Q: What does r²SCAN give for tin replacing silicon at the interface between NiSi(100) and Si(111) (1.3·10¹⁴ at./cm²) (remark: the contact is strongly strained; an idealized interface; this method failed its lab check)?
A: The segregation energy (from the interior of Si) is -0.17 eV, the segregation energy (from the interior of NiSi) is -0.70 eV and the partition energy (inside NiSi less inside Si) is 0.53 eV.

Task: estimate the HSE06 result for aluminum replacing silicon at the interface between MoSi2(110) and Si(111) (1.95·10¹⁴ at./cm²) (remark: the contact is strongly strained; an idealized interface; the same calculation in r2SCAN failed its lab check).
Answer: segregation energy (from the interior of Si) -1.29 eV, segregation energy (from the interior of MoSi2) -0.25 eV and partition energy (inside MoSi2 less inside Si) -1.05 eV

Task: estimate the r²SCAN result for NiSi0.5Ge0.5(10-1)/Si0.5Ge0.5(111) contact with Ti_Ni at the interface (0.94·10¹⁴ at./cm²) (remark: an idealized interface; this method failed its lab check).
Answer: segregation energy (from the interior of NiSi0.5Ge0.5) -1.28 eV and shift of the electron barrier (doped less clean) 0.10 eV

Q: What does r²SCAN give for B in place of Ge or Si at the interface of Si0.5Ge0.5 on Si(110) (1.19×10¹⁴ per cm²) (remark: the alloy is an ordered stand-in)?
A: The segregation energy (from the interior of Si) is -0.22 eV, the segregation energy (from the interior of Si0.5Ge0.5) is 0.08 eV and the partition energy (inside Si0.5Ge0.5 less inside Si) is -0.29 eV.

Task: estimate the r²SCAN result for As_Ge substitutional defect at the interface between Al(001) and Ge(001) (1.55·10¹⁴ at./cm²) (remark: the reference site may not be converged; an idealized interface; this method failed its lab check).
Answer: segregation energy (from the interior of Ge) -0.86 eV

Task: estimate the HSE06 result for the Te-on-As substitutional defect at the interface of In0.25Ga0.75As on (001)-oriented GaAs (1.56·10¹⁴ at./cm²).
Answer: segregation energy (from the interior of GaAs) -0.07 eV, segregation energy (from the interior of In0.25Ga0.75As) 0.05 eV and partition energy (inside In0.25Ga0.75As less inside GaAs) -0.13 eV

Q: What does HSE06 give for arsenic replacing silicon at the interface between TiSi(001) and Si(111) (1.95·10¹⁴ at./cm²) (remark: the contact is strongly strained; an idealized interface; the same calculation in r2SCAN failed its lab check)?
A: The segregation energy (from the interior of Si) is -1.08 eV, the segregation energy (from the interior of TiSi) is -0.63 eV and the partition energy (inside TiSi less inside Si) is -0.44 eV.

Q: What does HSE06 give for hydrogen at an interfacial interstitial position in the Sc3Si5(11-20)/Si(001) contact (1.12·10¹⁴ at./cm²) (remark: an idealized interface; the same calculation in r2SCAN failed its lab check)?
A: The segregation energy (from the interior of Si) is -1.85 eV, the segregation energy (from the interior of Sc3Si5) is -0.16 eV, the partition energy (inside Sc3Si5 less inside Si) is -1.69 eV and the shift of the electron barrier (doped less clean) is 0.01 eV.

Q: What does r²SCAN give for the In0.25Ga0.75N/GaN(0001) heterojunction with an interfacial Cu interstitial (2.85·10¹⁴ at./cm²)?
A: The segregation energy (from the interior of GaN) is -0.47 eV, the segregation energy (from the interior of In0.25Ga0.75N) is 0.03 eV and the partition energy (inside In0.25Ga0.75N less inside GaN) is -0.50 eV.

Task: estimate the r²SCAN result for Ge in place of Ga at the interface of ErAs(001) on GaAs(001), ending in As (1.56×10¹⁴ per cm²) (remark: the reference site may not be converged; a lone dopant may differ; an idealized interface; this method failed its lab check on Si and Ge).
Answer: segregation energy (from the interior of GaAs) -1.00 eV

Task: estimate the HSE06 result for F as an interstitial at the interface of Si0.5Ge0.5 on Si(001) (1.69×10¹⁴ per cm²) (remark: the alloy is an ordered stand-in).
Answer: segregation energy (from the interior of Si) -0.02 eV, segregation energy (from the interior of Si0.5Ge0.5) -0.09 eV and partition energy (inside Si0.5Ge0.5 less inside Si) 0.06 eV

Q: What does r²SCAN give for Sb_As substitutional defect at the interface between Pd(001) and GaAs(001) (0.78·10¹⁴ at./cm²) (remark: an idealized interface; this method failed its lab check on Si and Ge)?
A: The segregation energy (from the interior of GaAs) is -0.18 eV and the shift of the electron barrier (doped less clean) is 0.01 eV.

Task: estimate the HSE06 result for S in place of Si at the interface of NiSi(101) on Si(111) (1.95×10¹⁴ per cm²) (remark: an idealized interface; the same calculation in r2SCAN failed its lab check).
Answer: segregation energy (from the interior of Si) -3.26 eV, segregation energy (from the interior of NiSi) -2.61 eV, partition energy (inside NiSi less inside Si) -0.65 eV and shift of the electron barrier (doped less clean) -0.12 eV

Q: What does r²SCAN give for tin replacing silicon at the interface between WSi2(110) and Si(001) (0.56·10¹⁴ at./cm²) (remark: an idealized interface; this method failed its lab check)?
A: The segregation energy (from the interior of Si) is -0.45 eV, the segregation energy (from the interior of WSi2) is -2.19 eV and the shift of the electron barrier (doped less clean) is -0.02 eV.

Task: estimate the HSE06 result for an interfacial S_Ge or S_Si defect in the Si0.75Ge0.25/Si(110) heterostructure (1.19·10¹⁴ at./cm²) (remark: the alloy is an ordered stand-in).
Answer: segregation energy (from the interior of Si) -0.10 eV, segregation energy (from the interior of Si0.75Ge0.25) 0.03 eV and partition energy (inside Si0.75Ge0.25 less inside Si) -0.14 eV

Q: What does r²SCAN give for TiSi(111) film on Si(001) substrate, Nb on the Ti site at the interface (0.56·10¹⁴ at./cm²) (remark: an idealized interface; this method failed its lab check)?
A: The segregation energy (from the interior of TiSi) is -0.09 eV and the shift of the electron barrier (doped less clean) is -0.01 eV.

Task: estimate the HSE06 result for Mo impurity at the Co site of the CoSi2(110)/Si(110) heterointerface (1.59·10¹⁴ at./cm²) (remark: another sort of site lies lower; the contact is strongly strained; an idealized interface; the same calculation in r2SCAN failed its lab check).
Answer: segregation energy (from the interior of CoSi2) -0.08 eV

Q: What does r²SCAN give for Si(001)/SiO2 interface with roughness and interstitial Na (1.69·10¹⁴ at./cm²) (remark: an idealized interface; this method failed its lab check)?
A: The segregation energy (from the interior of Si) is -2.42 eV.

Q: What does r²SCAN give for Bi substituting for Ge or Si at the CoSi2(001)/Si0.5Ge0.5(001) interface (1.62·10¹⁴ at./cm²) (remark: the contact is strongly strained; a lone dopant may differ; an idealized interface; this method failed its lab check)?
A: The segregation energy (from the interior of Si0.5Ge0.5) is -0.71 eV, the segregation energy (from the interior of CoSi2) is -1.79 eV and the partition energy (inside CoSi2 less inside Si0.5Ge0.5) is 1.08 eV.

Q: What does r²SCAN give for interfacial N_Si in the C49-TiSi2(021)/Si(110) contact (0.6·10¹⁴ at./cm²) (remark: another sort of site lies lower; the contact is strongly strained; the reference site may not be converged; an idealized interface; this method failed its lab check)?
A: The segregation energy (from the interior of Si) is -1.82 eV and the segregation energy (from the interior of C49-TiSi2) is -1.66 eV.

Task: estimate the r²SCAN result for Zr in place of Mo at the interface of MoSi2(001) on Si(110) (0.8×10¹⁴ per cm²) (remark: the contact is strongly strained; an idealized interface; this method failed its lab check).
Answer: segregation energy (from the interior of MoSi2) -1.57 eV

Q: What does r²SCAN give for substitutional Te on Ge or Si sites at the Ge/Si(110) interface (0.8·10¹⁴ at./cm²)?
A: The segregation energy (from the interior of Si) is -0.16 eV and the segregation energy (from the interior of Ge) is 0.05 eV.

Q: What does HSE06 give for the S-on-P substitutional defect at the interface of In0.5Al0.5P on (001)-oriented In0.5Ga0.5P (1.55·10¹⁴ at./cm²)?
A: The segregation energy (from the interior of In0.5Ga0.5P) is -0.01 eV, the segregation energy (from the interior of In0.5Al0.5P) is 0.00 eV and the partition energy (inside In0.5Al0.5P less inside In0.5Ga0.5P) is -0.01 eV.

Task: estimate the r²SCAN result for Li as an interstitial at the interface of Si0.75Ge0.25 on Si(001) (1.69×10¹⁴ per cm²) (remark: the alloy is an ordered stand-in).
Answer: segregation energy (from the interior of Si) -0.06 eV, segregation energy (from the interior of Si0.75Ge0.25) 0.01 eV and partition energy (inside Si0.75Ge0.25 less inside Si) -0.07 eV